Calculated properties

silanol-terminated SiO2(101) in the α-cristobalite structure, αOH = 4.9 OH/nm² (single silanols only), reaction O-Zr(NMe2)3* + H → O-Zr(NMe2)2(NMeCH2)* + H2 (hydrogen abstraction by a radical; following O-H* + Zr(NMe2)4 → O-Zr(NMe2)3* + HNMe2; the grafted Zr is bonded to one O and one OH of the surface), periodic surface cell, 1.63 nm² | RPBE//r²SCAN+rVV10 (remark: not checked against measurements) | adsorption energy before reaction (negative if bound) 0.05 eV | reaction energy (from the separated reactants to the separated products) -0.81 eV | reaction energy (from the separated reactants to the adsorbed products, before desorption) -0.76 eV | desorption energy of the gaseous product -0.05 eV
the first transition state in the aqueous cleavage of the Ge-Si bond of Ge(SiH3)(OH)2-SiH3 (a cluster model of SiGe) by H2F3⁻, 3 further explicit waters, etchant at 1 mol/L, direct path with no adduct; at this point: Ge-F forms, Ge-Si breaks and H transfer | ωB97M-V/SMD//B3LYP-D4 | Ge-Si Wiberg bond order (bond to the leaving group) 0.08 | intrinsic atomic orbital charge on the central Ge 1.33 e | intrinsic atomic orbital charge on the leaving Si -0.28 e | Ge-F Wiberg bond order (forming bond) 0.56
reaction 13/5 Al(CH3CH(CH2)CH3)3(g) + Ni(CH2CHCH2)Cp(g) → NiAl(s) + 8/5 AlCp(g) + 39/5 CH3C(CH2)CH3(g) + 49/10 H2(g) | optB88-vdW//rev-vdW-DF2 (remark: this method missed its lab check, putting depositions too far uphill) | electronic reaction energy 5.22 eV | reaction free energy with each gas at 1 bar (200 °C) -3.47 eV | reaction free energy with each gas at 1 bar (300 °C) -5.00 eV | reaction free energy with each gas at 1 bar (400 °C) -6.53 eV
PbMg2 (space group Pnma, no. 62), r²SCAN geometry, b < a < c setting | r²SCAN + Boltzmann transport with a constant mean free path (remark: this method missed its lab check; the bands' parts of the mean Hall coefficient nearly cancel, so unequal scattering could change even its sign) | apparent carrier density from the size of the mean Hall coefficient at 295 K 1.54 ×10²² cm⁻³ | Hall mobility at 295 K per nm of mean free path 1.39 cm²/(V s)
gas-phase reaction Rh(C2H4)2(acac) → Rh(C2H4)2 + acac, acac: acetylacetonate | a collision-limit estimate on r²SCAN-D4//PBE0-D3(BJ) with Lindemann falloff (remark: not checked against measurements) | log10 of an upper bound on the rate constant in s⁻¹ (300 °C, in 100 Pa of N2) -12.7
adsorbate-free Al (111) facet, surface Al atom (bonded to 9 Al, and to P of the adsorbate; 0.2 Å above the adsorbate-free surface's top heavy atom) beside intact adsorbed PH3, adsorbed at a surface density of 0.91 × 10¹⁴ per cm² | r²SCAN ΔSCF on r²SCAN+rVV10 geometries (remark: its lab check passed, but had no case like this) | core-level Al 2p3/2 binding energy (from the Fermi level, calibrated to one measured line) 72.93 eV | core-level Al 2p3/2 binding-energy shift (relative to the substrate's own line) 0.28 eV | initial-state part of the Al 2p3/2 shift (relative to the substrate's own line) 0.27 eV | final-state (screening) part of the Al 2p3/2 shift (relative to the substrate's own line) 0.01 eV
oxidation of the Si–Sn linkage in the SiGeSn model compound Si(OH)3–SnH3 with AcOOH in H2O, 3 additional explicit water molecules, 1 M etchant, stepwise oxidation | PBE0-D3(BJ)/SMD//B3LYP-D4 (remark: this method missed its lab check; the change with temperature is unreliable) | log10 of the Eyring rate per bond in s⁻¹ (80 °C, 1 mol/L of etchant) 1.3
elementary step Ta(CH3)3* + * → Ta(CH3)2* + CH3* on Si-terminated TaSi2(10-12) | harmonic transition-state theory on rev-vdW-DF2 (remark: this method missed its lab check on barriers; the surface itself rearranges) | log10 of the forward rate constant in s⁻¹ (200 °C) 9.2 | log10 of the forward rate constant in s⁻¹ (300 °C) 10.0 | log10 of the forward rate constant in s⁻¹ (400 °C) 10.6